Simulation summary

Q: What does HSE06 give for an In vacancy near where Al₂O₃ meets the cation-terminated (001) face of In₀.₅Ga₀.₅As (9.3 Å into the In0.5Ga0.5As from interface 2, the lower cation-terminated (001) face of In0.5Ga0.5As against Al2O3, at a site bonded to 4 As) (remark: one site in one model; a metastable level; this method missed its lab check)?
A: The -1/-2 CTL relative to the In₀.₅Ga₀.₅As VBM is 0.36 eV, the thermodynamic transition level (-1/-2), energy below the conduction band edge of In₀.₅Ga₀.₅As is 0.16 eV, the ε(-1/-2) − E_VBM, a-Al₂O₃ is 2.23 eV and the depth of the (-1/-2) defect level below the conduction band edge of amorphous Al₂O₃ is 3.21 eV.